r²SCAN predicts that a (110) slab of Mg-Ni-Cu-Sn compound MgNiCuSn (space group F$\bar{4}$3m, No. 216) (remark: on (110), next to Ni) has an E$_{a}$(H$_{2}$* dissociation, r2SCAN) of 0.00 eV.